Q: What does LDA give for a sheet of GaAlSeS (two layers, turned 180°, Se over Se) (remark: doubtful)?
A: The E<sub>vac</sub> − E<sub>CBM</sub> is 3.66 eV.

Q: What does HSE06 give for CoNiIr<sub>4</sub>Si<sub>4</sub> (P-3m1) (1/1 SL)?
A: The density of states within about 0.4 eV of the Fermi energy is 0.215 states/eV per atom, the G<sub>VRH</sub> is 113.8 GPa, the VRH-averaged elastic modulus E is 295.6 GPa, the elastic stiffness coefficient c<sub>11</sub> is 381.0 GPa, the elastic stiffness coefficient c<sub>12</sub> is 181.2 GPa and the elastic stiffness coefficient c<sub>13</sub> is 156.4 GPa.

Q: What does HSE06 give for HfFeIrAl (F-43m)?
A: The formation energy from the elements is -0.75 eV/atom.

Q: What does optB88-vdW give for a 2D sheet of Sb<sub>2</sub>SSe<sub>2</sub> (bilayer, parallel stacking, Se over Se)?
A: The calculated direct band gap is 0.644 eV.

Task: estimate the rev-vdW-DF2 result for Cu<sub>2</sub>Al<sub>3</sub> (P-3m1) (remark: doubtful: it includes the strain energy of another functional's geometry).
Answer: formation energy from the elements -0.15 eV/atom

Task: estimate the PBEsol result for Sn3Pb3SeSTe4 (P1, triclinic) (2 + 2 superlattice).
Answer: atomic volume 30.3 Å^3/atom

Task: estimate the PBEsol result for CaMgZn<sub>2</sub>O<sub>2</sub>S<sub>2</sub> (P3m1) (1/1 SL).
Answer: directionally averaged hole effective mass (harmonic mean) 0.490 m_0

Task: estimate the PET-OMat-S (machine-learned potential) result for Ni<sub>2</sub>Pd<sub>2</sub>Si (Cmmm) (1/1 SL).
Answer: formation energy from the elements -0.28 eV/atom

Q: What does PET-MAD-S 1.6 (machine-learned potential) give for Hf<sub>3</sub>Zr<sub>3</sub>Ge<sub>2</sub>N (P-31m) (2/2 SL)?
A: The G<sub>VRH</sub> is 48.61 GPa, the VRH-averaged elastic modulus E is 126.3 GPa, the elastic stiffness coefficient c<sub>11</sub> is 169.2 GPa, the elastic stiffness coefficient c<sub>12</sub> is 58.83 GPa, the elastic stiffness coefficient c<sub>13</sub> is 70.72 GPa and the elastic stiffness coefficient c<sub>33</sub> is 212.8 GPa.

Task: estimate the PBEsol+DMFT result for SrCo<sub>2</sub>Ga (Pmmn).
Answer: largest paramagnetic-state d-shell local moment at long times 0.757 μ_B, largest instantaneous d-shell magnetic moment 1.526 μ_B and mass enhancement factor 2.410

Q: What does LDA (VWN) give for ordered LiLuPdSi<sub>0.5</sub>Ge<sub>0.5</sub> (R3m) (1/1 SL)?
A: The directionally averaged hole effective mass (harmonic mean) is 0.236 m_0.

Q: What does N12 give for Ti2SeS (P-3m1) (2 + 2 superlattice)?
A: The density of states within about 0.4 eV of the Fermi energy is 0.571 states/eV per atom.